Compound	Symmetry	Case	Method	Result	expt.
TiCrNiAl	F-43m	-	OFR2	volume 13.8 Å³/atom	-
In3Al4P7	R3m	+3.6% uniaxial strain along [1-100]	PBEsol	static permittivity 12.0	-
Y4SbAs3	#221	-	r2SCAN	bulk modulus 76 GPa	-
Y4CaSe7	#8	-	GW (G₀W₀@PBEsol)	calculated smallest direct gap 2.119 eV	-
alpha-SnS	Pnma	-3% biaxial strain in the (001) plane	QSGW	calculated smallest direct gap 1.654 eV	unstrained SnS (orthorhombic, Pnma): smallest direct gap 1.3 eV
TaZr3Si4	#6	-	PBEsol	elastic Debye temperature 491.7 K	-
PbSnHf4As6	#121	-	optB88-vdW	density of states within about 0.4 eV of the Fermi level 0.397 states/eV per atom	-
B2PAs	#115	at 8 GPa	DSH	calculated smallest direct gap 1.953 eV	-